Simulation summary

We ran HSE on PdAuAgCu (space group I-4m2) and found that its mean atomic volume is 15.6 Å³/atom.

We ran GAM on CPbSi (space group Cm, monoclinic) and found that its mean atomic volume is 24.2 Å³/atom.

When C3GaNSn3 (space group Pm, monoclinic) is calculated with DFT-LDA, the mean atomic volume is 14.3 Å³/atom.

We ran BEEF-vdW on TaRh (space group P4/mmm) and found that its mean atomic volume is 16.0 Å³/atom.

When Zn8Te7S (space group P3m1) is calculated with r²SCAN, the mean atomic volume is 27.3 Å³/atom.

We ran r²SCAN on La3In2Ga (space group P-3m1) (-1.5% uniaxial strain along [11-20]) and found that its mean atomic volume is 29.4 Å³/atom.

We ran PET-OMat-S (machine-learned potential) on CoNi5 (space group P-6m2, hexagonal) and found that its mean atomic volume is 10.8 Å³/atom.

When Cu3Ga (space group Pm-3m, cubic) is calculated with r²SCAN, the mean atomic volume is 12.1 Å³/atom.

When wolframite-type O4ScTa is calculated with GGA-PBEsol, the mean atomic volume is 11.5 Å³/atom.

When Au2AgZn (space group P4mm) is calculated with vdW-DF2, the mean atomic volume is 19.4 Å³/atom.

We ran r²SCAN on HfO8Si2Th (space group I-4m2, tetragonal) and found that its mean atomic volume is 12.1 Å³/atom.

We ran GGA-PBEsol on Ga2BP3 (space group P3m1) and found that its mean atomic volume is 17.1 Å³/atom.

We ran rev-vdW-DF2 on Ca3SeTe2 (space group Immm) and found that its mean atomic volume is 30.1 Å³/atom.

When BaCuMg (space group P4/nmm, tetragonal) is calculated with DFT-LDA (remark: doubtful: it relaxed to a cell whose proportions differ from the given one's by over 8%), the mean atomic volume is 26.2 Å³/atom.

We ran GGA-PBEsol on CaLa2Hg3 (space group P4/mmm) and found that its mean atomic volume is 27.6 Å³/atom.

When NbRh2Zn (space group I4/mmm) is calculated with revTPSS, the mean atomic volume is 14.4 Å³/atom.

When AgLa2OP2 (space group C2/m, monoclinic) is calculated with r²SCAN, the mean atomic volume is 21.2 Å³/atom.

When In2Al3P5 (space group Imm2) is calculated with GFN1-xTB (tight binding), the mean atomic volume is 23.2 Å³/atom.

We ran PET-OMat-S (machine-learned potential) on Co2Fe3Ni (space group Cmmm, orthorhombic) and found that its mean atomic volume is 11.4 Å³/atom.

We ran HISS on In3Ga2As5 (space group Imm2) and found that its mean atomic volume is 25.6 Å³/atom.

When BiGeTe3 (space group R-3, rhombohedral) is calculated with DFT-LDA, the mean atomic volume is 32.0 Å³/atom.

When Al2As3In3Sb2 (space group R3m, rhombohedral) (uniaxial strain ∥ [1-100]: +1%) is calculated with GGA-PBEsol, the mean atomic volume is 28.6 Å³/atom.

We ran GGA-PBEsol on Fe3Zn (space group P-6m2, hexagonal) and found that its mean atomic volume is 10.6 Å³/atom.

When CuGaMg (space group I4mm, tetragonal) is calculated with GGA-PBEsol, the mean atomic volume is 15.5 Å³/atom.